According to r2SCAN meta-GGA, NdSm3Cu2O8 (neodymium samarium copper oxide) [P4mm, tetragonal] has a closest Cu–O contact distance of 1.96 Å, a closest Sm–O contact distance of 2.30 Å and a closest Nd–O contact distance of 2.32 Å.

At the r2SCAN meta-GGA level, intermetallic Ca3Al2Sn4 [C2/m, monoclinic] shows a closest Al–Sn contact distance of 2.73 Å and a closest Ca–Sn contact distance of 3.19 Å.

At the r²SCAN+rVV10 level, Cs2CuAmBr6 [Fm-3m] shows a closest Cu–Br contact distance of 2.62 Å, a closest Am–Br contact distance of 2.86 Å and a closest Cs–Br contact distance of 3.88 Å.

At the r2SCAN meta-GGA level, intermetallic Hf2RuIr [P4/mmm, tetragonal] shows a closest Hf–Ir contact distance of 2.81 Å and a closest Hf–Ru contact distance of 2.81 Å.

At the r2SCAN meta-GGA level, Rb2Al(IO3)6 [R-3, rhombohedral] shows a closest I–O contact distance of 1.80 Å, a closest Al–O contact distance of 1.90 Å and a closest Rb–O contact distance of 2.96 Å.

According to r2SCAN meta-GGA, Sr2IrO3 (strontium iridium oxide) [Immm, orthorhombic] has a closest Ir–O contact distance of 1.91 Å and a closest Sr–O contact distance of 2.46 Å.

According to r2SCAN meta-GGA, Fr3Ca2H7 [I4/mmm] has a closest Ca–H contact distance of 2.28 Å and a closest Fr–H contact distance of 3.26 Å.

At the r2SCAN meta-GGA level, intermetallic Sr3Ca2Ag [P-1, triclinic] shows a first-neighbor distance r(Ag–Ag) of 3.00 Å, a closest Ca–Ag contact distance of 3.35 Å, a closest Sr–Ag contact distance of 3.36 Å and a closest Sr–Ca contact distance of 3.81 Å.

At the r2SCAN meta-GGA level, VWCr2 [F-43m] shows a closest V–Cr contact distance of 2.59 Å and a closest W–Cr contact distance of 2.59 Å.

According to r²SCAN+rVV10, K2CdNpS4 [P2/m] has a closest Np–S contact distance of 2.69 Å, a closest Cd–S contact distance of 2.74 Å and a closest K–S contact distance of 3.09 Å.

According to r²SCAN+rVV10, Li2LaBiSe4 (lithium lanthanum bismuth selenide) [P2/m, monoclinic] has a closest Li–Se contact distance of 2.82 Å, a closest Bi–Se contact distance of 2.94 Å and a closest La–Se contact distance of 2.98 Å.

At the r²SCAN+rVV10 level, Sm2TmIn3Te6 [C2/m] shows a closest Tm–Te contact distance of 3.05 Å, a closest Sm–Te contact distance of 3.13 Å and a closest In–Te contact distance of 3.35 Å.

At the r²SCAN+rVV10 level, InAs2Se6 [C2/c, monoclinic] shows a first-neighbor distance r(Se–Se) of 2.27 Å, a closest As–Se contact distance of 2.37 Å and a closest In–Se contact distance of 2.60 Å.

According to r²SCAN+U, CaCoF4 (calcium cobalt fluoride) [I41/a, tetragonal] has a closest Co–F contact distance of 1.97 Å and a closest Ca–F contact distance of 2.32 Å.

According to r2SCAN meta-GGA, K2La(NO3)5·2H2O [Fdd2, orthorhombic] has a closest H–O contact distance of 0.97 Å, a closest N–O contact distance of 1.22 Å, a closest La–O contact distance of 2.62 Å and a closest K–O contact distance of 2.73 Å.

At the r2SCAN meta-GGA level, intermetallic CaAg2Zn3 [P6/mmm, hexagonal] shows a first-neighbor distance r(Zn–Zn) of 2.68 Å, a closest Ag–Zn contact distance of 2.70 Å and a closest Ca–Ag contact distance of 3.10 Å.

According to r2SCAN meta-GGA, intermetallic TiNbPd6 [P4/mmm, tetragonal] has a closest Nb–Pd contact distance of 2.77 Å, a first-neighbor distance r(Pd–Pd) of 2.77 Å and a closest Ti–Pd contact distance of 2.77 Å.

At the r2SCAN meta-GGA level, intermetallic Mg14ZrCu [Amm2, orthorhombic] shows a closest Mg–Cu contact distance of 2.86 Å, a first-neighbor distance r(Mg–Mg) of 2.94 Å and a closest Mg–Zr contact distance of 3.04 Å.

According to r2SCAN meta-GGA, intermetallic YHfRh [C2/m, monoclinic] has a closest Hf–Rh contact distance of 2.61 Å and a closest Y–Rh contact distance of 2.94 Å.

At the r2SCAN meta-GGA level, intermetallic YPtAu [Cmcm, orthorhombic] shows a first-neighbor distance r(Pt–Pt) of 2.67 Å, a closest Pt–Au contact distance of 2.77 Å and a closest Y–Pt contact distance of 2.88 Å.

According to r2SCAN meta-GGA, Y2Ni5P3 (yttrium nickel phosphide) [Cmc21, orthorhombic] has a closest Ni–P contact distance of 2.12 Å and a closest Y–P contact distance of 2.78 Å.

According to r2SCAN meta-GGA, Y6PS5 [C2/m, monoclinic] has a closest Y–P contact distance of 2.72 Å and a closest Y–S contact distance of 2.77 Å.

At the r2SCAN meta-GGA level, intermetallic Pt5In3 [Cmmm, orthorhombic] shows a closest Pt–In contact distance of 2.73 Å and a first-neighbor distance r(Pt–Pt) of 2.85 Å.

At the r2SCAN meta-GGA level, intermetallic Ti3Rh4Zn [P4/mmm, tetragonal] shows a closest Ti–Rh contact distance of 2.64 Å and a closest Rh–Zn contact distance of 2.66 Å.

At the r2SCAN meta-GGA level, Sr2BiSnO6 [P21/c] shows a closest Sn–O contact distance of 2.07 Å, a closest Bi–O contact distance of 2.21 Å and a closest Sr–O contact distance of 2.52 Å.

At the r2SCAN meta-GGA level, intermetallic MoInSn [Fddd, orthorhombic] shows a first-neighbor distance r(Mo–Mo) of 2.80 Å, a closest Mo–Sn contact distance of 2.82 Å and a closest Mo–In contact distance of 2.86 Å.

According to r2SCAN meta-GGA, MoP (molybdenum phosphide) [P-6m2, hexagonal] has a closest Mo–P contact distance of 2.45 Å.

At the r2SCAN meta-GGA level, Sc4RuTe (scandium ruthenium telluride) [P21/m, monoclinic] shows a closest Sc–Ru contact distance of 2.56 Å and a closest Sc–Te contact distance of 2.96 Å.

At the r²SCAN+rVV10 level, La3ZnO [Cmcm] shows a closest La–O contact distance of 2.57 Å and a closest La–Zn contact distance of 3.16 Å.

According to r2SCAN meta-GGA, intermetallic Mg3Pd2PtGa3 [P-62m, hexagonal] has a closest Pd–Ga contact distance of 2.56 Å, a closest Pt–Ga contact distance of 2.58 Å and a closest Mg–Pt contact distance of 2.77 Å.

At the r²SCAN+U level, Cs2CdFe3F12 [C2/m] shows a closest Fe–F contact distance of 1.91 Å, a closest Cd–F contact distance of 2.20 Å and a closest Cs–F contact distance of 3.09 Å.

According to r2SCAN meta-GGA, Sc2NiPtC (scandium nickel platinum carbide) [P4/mmm, tetragonal] has a closest Ni–C contact distance of 1.79 Å, a closest Sc–C contact distance of 2.28 Å and a closest Sc–Pt contact distance of 2.90 Å.